| crystal | case | theory | remark | magnitude of the vacuum-level step across the film [eV] |
|---|---|---|---|---|
| free-standing (110) slab of tetragonal (P42/nmc) Hf0.5Zr0.5O2 with 6 cation layers | Miller indices referred to a 3.6 × 3.6 × 5.2 Å cell, alternating Hf and Zr planes, 2 HF adsorbed per 26 Å² cell on each surface | r2SCAN on r2SCAN+rVV10 geometries | not checked against measurements; it may have no barrier to the lower form; sensitive to the arrangement of H; only metastable | 0.00 |